compound	space group	case	lab value	method	remark	result
ScGa₄Al₃N₈	No. 8	-	-	HISS	-	theoretical maximum bandgap in the neighbourhood of the Fermi energy 5.005 eV; theoretical HOMO-LUMO energy gap ΔE_HL 5.005 eV
TaWMo₄Al₂	No. 166	hafnium on the tantalum site, 1-in-4 replacement	-	r²SCAN+SOC	-	substitution energy E_sub 0.55 eV
BeCd₂SeTe₂	No. 119	copper on the beryllium site, 1-in-5 replacement	-	r2SCAN meta-GGA	-	theoretical maximum bandgap in the neighbourhood of the Fermi energy 1.309 eV; theoretical HOMO-LUMO energy gap ΔE_HL 0.000 eV
Z-phase TaCrN	No. 129	(1 0 0) facet, 6.0 Å thick layer	-	DFT (PBEsol)	-	E_surf 3.54 J m⁻²
InGa₇Al₂As₂Sb₈	No. 6	-	-	DFT (PBEsol)	-	ΔH_mix relative to In₄AlAsSb₄ (R3m) and Ga₄AlAsSb₄ (R3m) 7.743 meV per atom
LiFePb2O6	-	(010) film, about 8 Å thick (on the ordered crystal's own axes)	-	r2SCAN meta-GGA	not the ground state	net spin moment 0.32 μ_B/atom
cubic perovskite BaZrO₃	-	-	band gap 5.3 eV (cubic perovskite)	mBJ	-	theoretical maximum bandgap in the neighbourhood of the Fermi energy 4.127 eV; theoretical HOMO-LUMO energy gap ΔE_HL 4.127 eV
Ca₆Pd₅Ag	No. 65	(0 1 0) facet, 22.3 Å thick layer	-	r²SCAN-L	-	WF 2.87 eV
Hf₂PdNi₃Al₂	No. 156	(11-20) facet, 6.1 Å thick layer	-	r²SCAN+rVV10	-	WF 4.53 eV
Ti₂TaP	No. 63	-	-	r²SCAN+D3(BJ)	-	theoretical energy gap 0.00 eV
ZnAl2SeTe3	P1	neutral Zn vacancy, 35-atom cell	-	r2SCAN meta-GGA	-	largest atomic spin magnetic moment 0.298 μB
Na₃LuCl₆	No. 146	neutral sodium vacancy (site 2 of 3), 30-atom supercell	-	DFT (PBEsol)	-	total spin moment per cell 0.998 μB; largest atomic spin magnetic moment 0.148 μB
YbCdSn	No. 189	(10-10) facet, 19.4 Å thick layer	-	r²SCAN+SOC	doubtful	DOS within ~0.2 eV of E_F 4.748 states/eV per atom
CsBeBr3	C2/m	Te substituting for Br (5-fold site), 1 in 24	-	HSE06 hybrid DFT	-	substitution energy E_sub 2.73 eV
ordered CdS₀.₇₅Se₀.₂₅	No. 31	-	-	HSE06 hybrid DFT	-	volume 26.3 Å3/atom
Sr₂In₂O₅	-	(100) slab, thickness ≈ 14 Å, indices referred to the ordered cell, Pb substituted for the outermost Sr	-	rev-vdW-DF2	-	ionization potential (IP) 5.07 eV
ZrIrSn	No. 190	gold on the iridium site (10-fold site), 1-in-12 replacement	-	SCAN+rVV10	doubtful: it includes the strain energy of another functional's geometry	substitution energy E_sub 0.29 eV
Ti2NiB2	P4/mbm	-	-	DFT (PBEsol)	-	DOS within ~0.4 eV of E_F 0.610 states/eV per atom
Ba2CuO3	Immm	Bi substituting for Cu, 11.1% Bi	-	r2SCAN meta-GGA	-	length of lattice vector a 3.797 Å; length of lattice vector b 4.182 Å; c 13.13 Å
HfZrSnS₆	No. 146	freestanding sheet, thickness 1 layer	-	HSE06+D3	-	theoretical direct band gap 2.087 eV
ordered W₀.₅Mo₀.₅O₃	No. 6	freestanding sheet, 2-layer stack	-	DFT-LDA	doubtful	electron affinity χ 8.30 eV
Ca4RuO6	R-3c	-	-	DFT (PBEsol)	-	net spin moment 0.18 μ_B/atom
ScSH	No. 187	(11-20) facet, 8.7 Å thick layer	-	HSE06 hybrid DFT	-	theoretical energy gap 2.42 eV
In₈P₄As₃Sb	No. 156	neutral indium vacancy (site 1 of 8), 48-atom supercell, elemental reference states	-	DFT (PBEsol)	-	formation enthalpy 3.76 eV
orthorhombic LaYO₃	-	barium on the yttrium site, 25% Ba doping	-	HSE06 hybrid DFT	-	length of lattice vector a 6.139 Å; length of lattice vector b 8.783 Å; c 6.004 Å; average bond length at the dopant site (6 nearest neighbors) 2.627 Å; change in cell volume per atom 6.530 %
AgZn3InS5	P1	Bi substituting for S (site 2 of 10), 1 in 20	-	r²SCAN+D3(BJ)-ATM	-	total spin moment per cell 1 μB; largest atomic spin magnetic moment 0.252 μB
In4GaAlSb6	Pmm2	Pb substituting for In (site 2 of 4), 1 in 8	-	r2SCAN meta-GGA	-	substitution energy E_sub 0.27 eV
Ni₅Al₂Ge	No. 12	silicon on the aluminum site, 1-in-8 replacement	-	DFT-LDA	doubtful: the average over energy may be far from the value at the Fermi level itself, and can even change the other way	DOS within ~0.4 eV of E_F 0.560 states/eV per atom
InBiS	No. 12	-	-	r²SCAN+D3(BJ)+SOC	doubtful: the gap is so narrow that the bands may be inverted	m_e* 0.10 m_e
BeZn₄S₃Te₂	No. 160	(11-20) facet, 3.9 Å thick layer	-	HSE12s	doubtful: it includes the strain energy of another functional's geometry	E_surf 0.12 J m⁻²
CaLa₂Pt₂	No. 127	(1 0 0) facet, 4.0 Å thick layer	-	DFT (PBEsol)	-	E_surf 1.05 J m⁻²
YTlP₂Se₆	No. 4	neutral selenium vacancy (site 5 of 6), 40-atom supercell, elemental reference states	-	DFT (PBEsol)	-	formation enthalpy 1.26 eV